Simulation summary

pristine tantalum (110) substrate, Cl atom (in AlCl2; bonded to Al, and to Ta of the surface) of the adsorbed product of the step AlCl3 → AlCl2* + Cl*, adsorption density 0.81 nm⁻²; PBEsol ΔSCF on r2SCAN+rVV10 geometries (remark: its lab check passed, but had no case like this; the product may have lower forms); E<sub>B</sub>(Cl 2p3/2) (E<sub>F</sub> = 0, calibrated to one experimental line): 199.00 eV